Calculated properties

3C-SiC in F-43m, W atom occupying a Si lattice site, in its lowest form at each charge by r²SCAN (remark: not checked against measurements) → relaxation volume (charge +1, Fermi level at the valence band top) 6.7 Å³, relaxation volume (charge +1, Fermi level at the conduction band bottom) 6.2 Å³, slope of the formation energy with tensile biaxial strain in the (001) plane (charge +1, Fermi level at the valence band top, minimum over orientations) -146 meV/%, slope of the formation energy with tensile biaxial strain in the (001) plane (charge +1, Fermi level at the valence band top, maximum over orientations) -90 meV/%, slope of the formation energy with tensile strain under uniaxial stress along [110] (charge +1, Fermi level at the valence band top, minimum over orientations) -78 meV/%, slope of the formation energy with tensile strain under uniaxial stress along [110] (charge +1, Fermi level at the valence band top, maximum over orientations) -48 meV/%
gas-phase reaction ZnCl2(thf) → ZnCl2 + THF, thf: tetrahydrofuran by a collision-limit estimate on CCSD(T)//PBE0-D3(BJ) (remark: not checked against measurements) → log10 of an upper bound on the high-pressure rate constant in s⁻¹ (200 °C) 7.6, log10 of an upper bound on the high-pressure rate constant in s⁻¹ (300 °C) 9.3, log10 of an upper bound on the high-pressure rate constant in s⁻¹ (400 °C) 10.5
amorphous Ga2O3, Ga atom (neighbours O at 1.84, 1.85, 1.86 and 1.87 Å; nearest metal Ga at 2.93 Å; 2.75 Å from the defect) at interstitial H (charge 0; as H on metal; nearest metals Ga at 1.8 Å, Ga at 2.3 Å, Ga at 2.7 Å, Ga at 3.0 Å and Ga at 3.0 Å) by HSE06 on r²SCAN geometries (remark: a learned potential made the glass; this method's Ga and In couplings were 30 to 70% too small in two measured radicals; the isotropic part lacks core polarization; this form is never the stable one in HSE06) → isotropic ⁶⁹Ga hyperfine coupling -46.8 MHz, principal ⁶⁹Ga hyperfine value (smallest in size) -43.2 MHz, principal ⁶⁹Ga hyperfine value (middle in size) -47.4 MHz, principal ⁶⁹Ga hyperfine value (largest in size) -50.0 MHz
LaNi2B2C in I4/mmm, r2SCAN structure by PBEsol + Boltzmann transport with a constant relaxation time (remark: the same calculation in r2SCAN missed its lab check on Hall coefficients for a constant mean free path; a component's sign depends on the scattering that is assumed) → ordinary weak-field Hall coefficient at 295 K (negative if electron-like) (field along a) -1.13 ×10⁻¹⁰ m³/C, ordinary weak-field Hall coefficient at 295 K (negative if electron-like) (field along c) -0.421 ×10⁻¹⁰ m³/C, ordinary weak-field Hall coefficient at 295 K (negative if electron-like) (averaged over directions) -0.893 ×10⁻¹⁰ m³/C
Ca–Os pair (neutral atoms, isolated), lowest electronic state found, relative to the separate atoms by scalar-relativistic CCSD(T) (remark: not checked against measurements; lacks spin-orbit coupling, which matters here) → interaction energy (1.6 Å apart) 7.078 eV, interaction energy (1.8 Å apart) 2.289 eV, interaction energy (2.2 Å apart) -0.371 eV
decomposition of chemisorbed or physisorbed SiCl2F to surface-bound SiClF and Cl on Ni/Si-terminated NiSi(111) by rev-vdW-DF2 (remark: this method missed its lab check) → activation barrier from the adsorbed reactant 0.21 eV
BN in F-43m, Sb on B's site, charge +1, 1 unpaired electron by HSE (remark: from a small supercell, whose images affect the defect strongly) → distance from Sb to N (the 3 nearest N) 1.88 Å, stretching force constant between Sb and N (the 3 nearest N) 28.9 eV/Å², distance from Sb to N (the 4th nearest N) 1.92 Å, stretching force constant between Sb and N (the 4th nearest N) 26.5 eV/Å²
amorphous InGaZnO4 (a-InGaZnO4), Ga atom (bonded to 5 O at 1.86 to 2.27 Å), defect-free, quenched sample 7 by r²SCAN with semicore states (remark: such values missed their lab check; a learned potential made the glass) → quadrupole coupling C_Q of ⁷¹Ga 19.4 MHz
YPt2Si in Pnma, r2SCAN structure, axes c < b < a by r²SCAN → product ρλ of resistivity and mean free path (constant mean free path, along a) 35.1 ×10⁻¹⁶ Ω m², product ρλ of resistivity and mean free path (constant mean free path, along b) 20.3 ×10⁻¹⁶ Ω m², product ρλ of resistivity and mean free path (constant mean free path, along c) 21.2 ×10⁻¹⁶ Ω m², product ρλ of resistivity and mean free path (constant mean free path, from the conductivity's mean over directions) 24.0 ×10⁻¹⁶ Ω m²
the reaction OH* → H* + O* on Ir(111) by harmonic transition-state theory on RPBE//rev-vdW-DF2 → log10 of the forward rate constant in s⁻¹ (200 °C) 4.2, log10 of the forward rate constant in s⁻¹ (300 °C) 5.8, log10 of the forward rate constant in s⁻¹ (400 °C) 6.8, log10 of the backward rate constant in s⁻¹ (300 °C, per site at unit coverages) 3.2
amorphous phase of In-Ga-Zn-O with 1:4:1 cation stoichiometry, Ga atom (neighbours O at 1.83, 1.86 and 1.89 Å; H at 1.56 Å; nearest metal Zn at 2.99 Å; 1.56 Å from the defect) at interstitial H (charge -1; as H on metal; nearest metals Ga at 1.6 Å, Ga at 2.5 Å, In at 2.7 Å, Ga at 2.9 Å and Ga at 3.4 Å) by r²SCAN (remark: not checked against measurements; a learned potential made the glass; usually not the lowest form at this charge; without the cell's charged background, about 0.2 eV higher per unit of positive charge; with the core hole its sign may differ) → initial-state Ga 1s binding-energy shift (relative to its element's mean in the defect-free film) -0.27 eV, initial-state Ga 1s binding-energy shift (relative to the same atom without the defect) 0.01 eV
dissociation of adsorbed NH3 into adsorbed NH2 and H on Ni(111) by rev-vdW-DF2 → N-H distance in the transition state (breaking bond) 1.50 Å, magnitude of the transition state's imaginary frequency (rigid slab) 1076 cm-1, net Bader charge on the adsorbate in the transition state -0.13 e, zero-point correction to the forward barrier -0.18 eV